| crystal | space group | method | average distance from the Ti site to its 6 nearest neighbors [Å] |
|---|---|---|---|
| AsBiSb₂Ti₄ | P2/m | DFT (PBEsol) | 2.740 |